| formula | symmetry | system | method | remark | result | experiment |
|---|---|---|---|---|---|---|
| C1 O3 Tl2 | P63/mcm, No. 193 | - | rSCAN | - | reciprocal of the direction-averaged inverse hole effective mass 0.399 m0 | - |
| As2 Lu1 P1 Zn3 | P-6m2, No. 187 | under uniaxial strain of +1% in the [0001] direction, other dimensions fixed | rev-vdW-DF2 | - | reciprocal of the direction-averaged inverse hole effective mass 0.111 m0; strain energy per atom 1.112 meV per atom; applied uniaxial stress (σ > 0 for tension) 1.370 GPa | - |
| cubic Pb2ScTaO6 | Fm-3m, No. 225 | - | DFT (PBE) | doubtful | reciprocal of the direction-averaged inverse hole effective mass 0.768 m0 | - |
| Bi2 In1 S6 Sb1 | R3m, No. 160 | - | DFT (LDA) | - | reciprocal of the direction-averaged inverse hole effective mass 0.428 m0 | - |
| Ge1 Mg4 N8 Si2 Sn1 | P1, No. 1 | - | DFT (PBEsol) | - | reciprocal of the direction-averaged inverse hole effective mass 1.690 m0 | - |
| Pb2MgSe2Te | P-3m1 | +0.8% uniaxial strain along [0001] | DFT (PBE) | - | reciprocal of the direction-averaged inverse hole effective mass 0.226 m0; strain energy per atom 0.268 meV per atom; applied uniaxial stress (σ > 0 for tension) 0.418 GPa | - |
| SnTi2SiO8 | Cmm2 | - | r2SCAN+rVV10 | - | reciprocal of the direction-averaged inverse hole effective mass 1.708 m0 | - |
| O3 Pb2 Zn1 | P4/nmm, No. 129 | - | vdW-DF2 | - | reciprocal of the direction-averaged inverse hole effective mass 0.830 m0 | - |
| 8H-SiC | - | - | DFT (PBE) | - | reciprocal of the direction-averaged inverse hole effective mass 0.617 m0 | SiC (phase not stated): hole mass 1 m_e (mean value) |
| Ge1 O7 Si1 Y2 | Cm, No. 8 | - | revPBE | - | reciprocal of the direction-averaged inverse hole effective mass 3.073 m0 | - |
| B3 AlP | - | +3.6% uniaxial strain parallel to [110] | DFT (r2SCAN) | - | reciprocal of the direction-averaged inverse hole effective mass 0.361 m0; strain energy per atom 10.66 meV per atom; applied uniaxial stress (σ > 0 for tension) 4.561 GPa | - |
| Al1 As1 P1 Y1 | Pmm2, No. 25 | - | PW91 | - | reciprocal of the direction-averaged inverse hole effective mass 0.825 m0 | - |
| Cl8 Hf3 Na2 | R3m, No. 160 | - | DFT (r2SCAN) | - | reciprocal of the direction-averaged inverse hole effective mass 1.990 m0 | - |
| In1 O3 Sc1 | C2/m, No. 12 | - | WC | - | reciprocal of the direction-averaged inverse hole effective mass 2.705 m0 | - |
| ordered Mg0.5Zn0.5Se | R-3m, No. 166 | +2% uniaxial strain parallel to [0001] | DFT (PBE) | doubtful: the gap is so narrow that the bands may be inverted | reciprocal of the direction-averaged inverse hole effective mass 0.586 m0 | - |
| Li8SnO6 | P63cm | - | DFT (LDA) | - | reciprocal of the direction-averaged inverse hole effective mass 1.921 m0; Hill-averaged shear modulus GH 46.09 GPa; Young's modulus (Voigt–Reuss–Hill average) 116.4 GPa; c11 138.1 GPa; c12 64.00 GPa | - |
| Mg1 O3 Zn2 | Cmc21, No. 36 | shear strain of +4.5% between the [010] and [100] directions | DFT (LDA) | - | reciprocal of the direction-averaged inverse hole effective mass 0.845 m0; strain energy per atom 2.986 meV per atom; tangential stress 1.858 GPa | - |
| Al2 O5 Ti1 | Cmc21, No. 36 | - | DFT (PBEsol) | - | reciprocal of the direction-averaged inverse hole effective mass 1.624 m0 | - |
| Cd3PbS2Se2 | Pm | - | GLLB-SC | - | reciprocal of the direction-averaged inverse hole effective mass 0.977 m0 | - |
| W2Mo2S7Se | Cm | - | PBE+D3(BJ) | - | reciprocal of the direction-averaged inverse hole effective mass 0.704 m0 | - |
| CdAl4O7 | C2/c | +2.4% uniaxial strain along [100], other dimensions held | DFT (PBEsol) | doubtful | reciprocal of the direction-averaged inverse hole effective mass 1.463 m0 | - |
| As2Te3 | - | sheet | WC | - | reciprocal of the direction-averaged inverse hole effective mass 0.246 m0 | - |
| Na3OBr | Pm-3m | - | DFT (PBE) | - | reciprocal of the direction-averaged inverse hole effective mass 1.463 m0 | - |
| Cd2 Se1 Te2 Zn1 | Imm2, No. 44 | shear strain of +2.25% between the [010] and [001] directions | DFT (PBE) | - | reciprocal of the direction-averaged inverse hole effective mass 0.145 m0; strain energy per atom 0.931 meV per atom; tangential stress 0.397 GPa | - |